Simulation summary

Calculations on GaAlO3 [R-3] with MACE-MPA-0 (machine-learned potential) yield an energy relative to the R3c order of 13.67 meV/atom.